First-principles data

silicon telluride (space group C2/m, #12), temperature: 900, bands: hse06, carriers: electrons, doping: 19 | strained cells' stresses (r²SCAN+rVV10) | longitudinal modulus M passed to AMSET: 21 GPa
InAuZn2Te4 (space group I-4, #82), temperature: 600, bands: hse06, carriers: holes, doping: 19 | strained cells' stresses (r²SCAN+rVV10) | longitudinal modulus M passed to AMSET: 79 GPa
magnesium telluride (space group Fm-3m, #225), temperature: 900, bands: hse06, carriers: electrons, doping: 19 | strained cells' stresses (r²SCAN+rVV10) | longitudinal modulus M passed to AMSET: 99 GPa
SnCu3P7 (space group P21/m, #11), temperature: 600, bands: hse06, carriers: electrons, doping: 19 | strained cells' stresses (r²SCAN) | longitudinal modulus M passed to AMSET: 131 GPa